Simulation summary

[DFT-PBEsol] α-PbO2-type TiO2 with 1 Sr for Ti and 2 F for O in 16 formula units, lowest arrangement found, stress-free (remark: the same calculation in r2SCAN+rVV10 missed its lab check; the rutile cell can't hold a distortion that may lower it; the α-PbO2-type cell is partly reconstructed; these methods wrongly put other TiO2 phases below rutile; the α-PbO2-type cell's phonons weren't tested): ΔE vs. rutile = -37.5 meV per formula unit
[rev-vdW-DF2] the reaction cyclo[CCH2CH2CHCHCHCH2CH]* + O* → cyclo[CCCH2CH2CHCHCHCH2]* + OH* on Rh(211) (remark: this method missed its lab check): activation energy E_a (reference: reactants adsorbed separately) = 0.93 eV
[HSE06-D3(BJ)//r2SCAN+rVV10] ZnF₂ surface with (110) orientation, reaction Zn* + 2 F* + 2 SiBr4(g) → Zn vacancy + ZnBr2(g) + 2 SiFBr3(g) at a top Zn atom (originally bonded to 5 F), 1.65 nm² cell (remark: r2SCAN+rVV10 missed its lab check on which materials etch): ΔE_rxn per atom removed (overall reaction) = 0.95 eV
[r2SCAN + Landauer transport] N at the Σ5 (210)[001] symmetric tilt grain boundary in bcc Mo, interstitial, 1.13 solute atoms per nm² (remark: this method missed its lab check on pure metals' clean boundaries; may not be converged): change in specific resistance relative to the clean grain boundary = 0.047 fΩ m², specific resistance = 0.993 fΩ m², mean electron reflection probability = 54.6 %, Landauer G/A = 0.5501 ×10¹⁵ S/m²
[DFT-r2SCAN] amorphous InGaZnO₄ with a low mass density of 5.24 g cm⁻³, O atom (bonded to 3 In and 1 Ga; 3.04 Å from the defect) (the higher in coupling of 2 such) at an O vacancy holding one H (charge +1; as H on metal; the missing O was bonded to 2 Ga and 1 Zn; nearest metals Ga at 1.8 Å, Ga at 2.1 Å, Zn at 2.7 Å, In at 3.6 Å and In at 3.9 Å) (remark: such values missed their lab check; a learned potential made the glass): ¹⁷O quadrupolar coupling constant C_Q = 2.60 MHz, quadrupole asymmetry parameter η = 0.26
[ωB97M-V/SMD//B3LYP-D4 with no outer waters and a literature proton hydration energy] the aqueous equilibrium [TaOCl(OH)3(H2O)]⁻ + Cl⁻ + H⁺ ⇌ [TaCl2(OH)4]⁻ + H2O (remark: not checked against measurements, and ωB97M-V/SMD's mean absolute error on binding constants is 8.1 log units): logarithm of the equilibrium constant (log_10 K) at 25 °C = 6.4, standard Gibbs energy of reaction (Δ_rG°) at 25 °C = -36.7 kJ/mol
[DFT-r2SCAN] a-GaZnO (Ga:Zn = 1:2), H atom (neighbours Zn at 1.68 Å (which has 3 O), Zn at 1.85 Å (4 O); nearest O at 2.51 and 2.54 Å) with the most spin in its sphere at interstitial H (charge 0; as H on metal; nearest metals Zn at 1.7 Å, Zn at 1.9 Å, Ga at 2.9 Å, Zn at 3.6 Å and Ga at 3.7 Å) (remark: a learned potential made the glass; the structure isn't a minimum in HSE06; this form is never the stable one in HSE06): isotropic hyperfine constant A_iso of ¹H = 646 MHz, principal hyperfine parameter A_ii of ¹H (smallest in magnitude) = 644 MHz, ¹H hyperfine interaction along the principal axis of second-strongest coupling = 646 MHz, principal ¹H hyperfine coupling constant of greatest magnitude = 649 MHz
[scalar-relativistic ωB97M-V] two-atom system of uncharged Pd and Hg in free space, lowest electronic state found, head-on collision, by centre-of-mass energy (remark: not checked against measurements): distance of closest approach r_0 at E = 1000 eV = 0.750 Å, distance of closest approach r_0 at E = 3000 eV = 0.551 Å
[ωB97M(2) with measured sublimation enthalpies] reaction Ir(acac)3(g) + 9 NH3(g) → Ir(s) + 9 HCN(g) + 6 CO(g) + 39/2 H2(g), acac: acetylacetonate (remark: the same calculation in ωB97M-V missed its lab check): 298 K reaction enthalpy = 21.92 eV
[LAK + Boltzmann transport with a constant mean free path] Pd₅In₃ (Pbam), r2SCAN structure, axes c < a < b (remark: not checked against measurements): orbital contribution to the transverse MR ratio (3-axis avg., B·λ = 100 T·nm) = 5.1 %, orbital contribution to the transverse MR ratio (3-axis avg., B·λ = 1000 T·nm) = 85 %, longitudinal orbital magnetoresistance Δρ/ρ at Bℓ = 100 T nm, averaged over three axes = 3.8 %, longitudinal orbital magnetoresistance Δρ/ρ at Bℓ = 1000 T nm, averaged over three axes = 42 %
[DFT-r2SCAN] Cl_O in amorphous In-Zn oxide (In:Zn = 2:1), at an O site originally bonded to Zn at 1.87 Å, In at 2.04 Å, Zn at 2.05 Å, Fermi level at the conduction band minimum, against ½Cl2 and ½O2 (remark: a learned potential made the glass; not checked against measurements; one site in one model; in a larger cell the conduction band may take its electrons): formation energy of the defect in the -1 charge state = 2.36 eV
[DFT-r2SCAN] a-InZnO (In:Zn = 1:2), Zn atom (bonded to 4 O; 3.16 Å from the defect) at interstitial H (charge +1; as a hydroxyl; nearest metals Zn at 2.3 Å, In at 2.6 Å, In at 2.8 Å, In at 2.9 Å and Zn at 3.2 Å) (remark: such values missed their lab check; a learned potential made the glass): ⁶⁷Zn quadrupolar coupling constant C_Q = 20.7 MHz, quadrupole asymmetry parameter η = 0.82
[HSE06 (relaxed in HSE06)] H interstitial in amorphous In-Ga-Zn-O (In:Ga:Zn = 2:2:1) (remark: a learned potential made the glass; probably too shallow; leaves out levels buried in the valence band): inter-site standard deviation of the occupied Kohn-Sham eigenvalue of H, charge -1 = 0.29 eV
[PBEsol + Boltzmann transport with a constant mean free path] TaBe₁₂ (I4/mmm), r2SCAN structure (remark: the same calculation in r2SCAN missed its lab check): apparent carrier density 1/(e·abs(⟨R_H⟩)) at 295 K = 4.76 ×10²² cm⁻³, Hall mobility per nanometre of carrier mean free path (T = 295 K) = 0.833 cm2/V·s
[transition-state theory on PBE0-D3(BJ)] gas-phase reaction In(iPr-amd)3 + H2O → In(OH)(iPr-amd)2 + HiPr-amd, iPr-amd: N,N'-diisopropylacetamidinato (remark: not checked against measurements; the saddle lies below the separated products; the barrier from the reactants' complex may be much higher): log10 of the effective first-order rate constant in s⁻¹ for 100 Pa of coreactant at 200 °C = 0.7, log10 of the effective first-order rate constant in s⁻¹ for 100 Pa of coreactant at 300 °C = 0.9, log10 of the effective first-order rate constant in s⁻¹ for 100 Pa of coreactant at 400 °C = 1.0
[RPBE] fcc Pt, Zr substitutional (ZrPt) (remark: the same calculation in PBEsol missed its lab check): one third of the trace of the isotropic elastic dipole tensor, Tr(P)/3 (positive if the defect expands the lattice) = 6.2 eV